r2SCAN+SOC gives Sc₄Sb₂BiP [P3̄m1] a density of electronic states g(E) within roughly 0.2 eV on either side of the Fermi level of 0.220 states/eV per atom. PBEsol gives Hg2Mg2STe3 [Pmmm] a density of electronic states g(E) within roughly 0.2 eV on either side of the Fermi level of 0.252 states/eV per atom. r²SCAN predicts that Pd2B [Pnnm] (-2.4% uniaxial strain along [010]) has a density of electronic states g(E) within roughly 0.2 eV on either side of the Fermi level of 0.267 states/eV per atom, a ΔE vs. the undeformed cell of 1.677 meV per atom and a uniaxial stress σ (positive in tension) of -1.720 GPa. WC predicts that Si₂Te₃ [P1] has a density of electronic states g(E) within roughly 0.2 eV on either side of the Fermi level of 0.364 states/eV per atom. r2SCAN+rVV10 gives Ge₂Ga₂S₅ [P3̄m1] (-3.6% equibiaxial strain in (0001), other strain components zero) a density of electronic states g(E) within roughly 0.2 eV on either side of the Fermi level of 0.140 states/eV per atom, a ΔE vs. the undeformed cell of 28.78 meV per atom and a ⟨σ_∥⟩ (tension positive) of -7.333 GPa. PBEsol predicts that CuCo₂Sn₂ [Pmma] has a density of electronic states g(E) within roughly 0.2 eV on either side of the Fermi level of 0.665 states/eV per atom, a spin polarisation of the electronic states near the Fermi level of -17.68 % and a highest spin magnetic moment among all atomic sites of 0.360 Bohr magnetons. MS-PBEl gives Ti4Mn3Ru [Pmmm] (on the lattice of V4Mn3Ru) a density of electronic states g(E) within roughly 0.2 eV on either side of the Fermi level of 0.913 states/eV per atom. r²SCAN predicts that SrBaNb2O6 [P4/mmm] has a density of electronic states g(E) within roughly 0.2 eV on either side of the Fermi level of 0.259 states/eV per atom. rVV10 gives NbWMoS₆ [P3m1] (+3% axial strain in the [112̄0] direction) a density of electronic states g(E) within roughly 0.2 eV on either side of the Fermi level of 0.322 states/eV per atom, a ΔE vs. the undeformed cell of 8.579 meV per atom and a uniaxial stress σ (positive in tension) of 4.703 GPa. r²SCAN predicts that VPSe [Immm] (+1.5% biaxial strain in the (001) plane) has a density of electronic states g(E) within roughly 0.2 eV on either side of the Fermi level of 0.342 states/eV per atom, a spin polarisation of the electronic states near the Fermi level of 59.72 %, a highest spin magnetic moment among all atomic sites of 0.969 Bohr magnetons, a ΔE vs. the undeformed cell of 4.511 meV per atom and a ⟨σ_∥⟩ (tension positive) of 3.291 GPa. LDA predicts that SrPd₂AsP₃ [Imm2] has a density of electronic states g(E) within roughly 0.2 eV on either side of the Fermi level of 0.192 states/eV per atom. PBEsol gives NbNi₂ [Fd3̄m] a density of electronic states g(E) within roughly 0.2 eV on either side of the Fermi level of 1.680 states/eV per atom. PBEsol predicts that Ta₄Co₃Ni [Amm2] has a density of electronic states g(E) within roughly 0.2 eV on either side of the Fermi level of 0.887 states/eV per atom. rev-vdW-DF2 gives GeSe₃ [P2₁/m] a density of electronic states g(E) within roughly 0.2 eV on either side of the Fermi level of 0.087 states/eV per atom. PBEsol predicts that VMnFeGa [F-43m] (+3.6% uniaxial strain along [111]) has a density of electronic states g(E) within roughly 0.2 eV on either side of the Fermi level of 0.705 states/eV per atom, a mean magnitude of the group velocity on the Fermi surface of 1.878 10⁵ m/s, a spin polarisation of the electronic states near the Fermi level of -83.45 %, a highest spin magnetic moment among all atomic sites of 0.843 Bohr magnetons, an E_MCA (positive: easy axis, negative: easy plane) of 0.006 meV per atom and a magneto-crystalline anisotropy energy (MAE) per volume (positive values favour an easy axis) of 0.078 MJ/m³. r²SCAN predicts that Pd₂CuSn [P4/mmm] has a density of electronic states g(E) within roughly 0.2 eV on either side of the Fermi level of 0.399 states/eV per atom and a mean magnitude of the group velocity on the Fermi surface of 6.818 10⁵ m/s.